HfS2 (R-3m, rhombohedral), two-dimensional (2D) nanosheet, 2 monolayers by r2SCAN+rVV10 -> IP 6.7 eV
AsCrTe(1 0 0) surface (Pca21, orthorhombic), film 9.4 angstroms in thickness by HSE -> IP 5.3 eV
SSeSnZn (R3m, rhombohedral), two-dimensional (2D) nanosheet, thickness 1 layer by LDA (remark: doubtful) -> IP 5.9 eV
HfO4Zn2(0 1 0) surface (Pbam, orthorhombic), film 14.4 angstroms in thickness by r²SCAN -> IP 6.1 eV
GaO4Ta(1 1 0) surface (C2/m, monoclinic), film 7.2 angstroms in thickness by MS-PBEl -> IP 7.0 eV
Pb4Se2SnTe3(0 1 0) surface (C2/m, monoclinic), film 8.9 angstroms in thickness by HSE -> IP 4.9 eV
CdZnS2 (Pmn21), (110) surface, 6.8 Å film by r2SCAN+rVV10+SOC -> IP 6.2 eV
AtH4N(1 1 0) surface (P-43m, cubic), film 9.2 angstroms in thickness by HISS -> IP 5.6 eV
CaI4Li2(1 1 0) surface (C2/m, monoclinic), film 13.0 angstroms in thickness by HSE -> IP 7.2 eV
GeO, Al dopant on a Ge site (AlGe) in a sheet, doped with 25% aluminum by HISS (remark: doubtful) -> IP 4.5 eV
BeHg4Te5, thin film exposing the (010) face, thickness t ≈ 9 Å (ordered-cell indices), S substitution at the outermost Te sites by r²SCAN -> IP 5.5 eV
Cd3S2Te(10-10) surface (P63mc, hexagonal), film 3.7 angstroms in thickness by LDA -> IP 5.4 eV
CoPSe(0 1 0) surface (Pca21, orthorhombic), film 11.1 angstroms in thickness by GGA-PBEsol -> IP 5.3 eV
AgS3ScSn(0 1 0) surface (Cmcm, orthorhombic), film 13.7 angstroms in thickness by GGA-PBEsol -> IP 5.2 eV
GeMn2O4, thin film exposing the (010) face, roughly 14 angstroms thick by r²SCAN (remark: not the ground state) -> IP 4.2 eV
PbSe2Sr(11-20) surface (R-3m, rhombohedral), film 4.4 angstroms in thickness by r²SCAN -> IP 4.9 eV